r2SCAN meta-GGA predicts that Y2FeAl3 (R-3m, No. 166) has a net magnetization of 0.44 μB/atom.

r2SCAN meta-GGA gives CdMnPa2O8 (C2, No. 5) a net magnetization of 0.00 μB/atom.

r2SCAN meta-GGA predicts that CuMnVS4 (Imma, No. 74) has a net magnetization of 0.71 μB/atom.

As measured, Fe0.6Rh0.4 (alloy) has a saturation moment per atom of 2.26 μB (0 K). r2SCAN meta-GGA predicts that Fe3Rh2 (C2/m, No. 12) has a net magnetization of 2.21 μB/atom.